First-principles data

Crystal; Space group; Functional; Remark; Result
Ag2AuPt3; P-3m1; r²SCAN; metallic, and in good metals electrons carry most of the heat; "Pugh's ratio B/G 3.49; longitudinal wave speed c_L 3.92 km s⁻¹; transverse wave speed c_T 1.79 km s⁻¹; average speed of sound 2.01 km s⁻¹; Debye characteristic temperature 237 K; amorphous limit of the lattice thermal conductivity 0.65 W/(m K)"
Sr5Ge2Sb2; Cmce; r2SCAN+rVV10; -; "absolute value of the nuclear quadrupole coupling constant of antimony 30.4 MHz; highest NQR transition frequency for Sb 8.08 MHz"
pyrochlore terbium stannate; -; r²SCAN; -; "m*_DOS (electrons) 0.35 m₀; effective conduction band density of states (300 K) 5.3e+18 per cm³; energy separation to the next conduction band 1.63 eV; hole effective mass 1.9 m₀; hole density-of-states effective mass 4.4 m₀; valence-band effective DOS at room temperature 2.3e+20 per cm³"
MgIr6Ga5; Cmmm; r²SCAN; -; incompressibility 234 GPa